Ca3P4Pd7 (C2/m) by r2SCAN => states at the Fermi level per eV per atom of its element (Ca 3d) 0.23, states at the Fermi level per eV per atom of its element (Pd 4d) 0.37, states at the Fermi level per eV per atom of its element (P 3p) 0.57
HfNb2Zn6 (R-3m) by r2SCAN => volume 15.6 Å³/atom
Ag2RuY5 (Pbam) by r2SCAN => colour CIELAB (L*) 75, colour CIELAB (a*) -2, colour CIELAB (b*) 4, colour CIELAB (C*) 4
B4Ca2NiRh4 (Fmmm) by r2SCAN => quadrupole coupling size (Ni) 8.00 MHz, highest NQR line (Ni) 4.09 MHz, field gradient Vzz (B) 0.77 ×10²¹ V/m², field gradient's asymmetry (B) 0.64, quadrupole coupling size (B) 0.752 MHz, highest NQR line (B) 0.401 MHz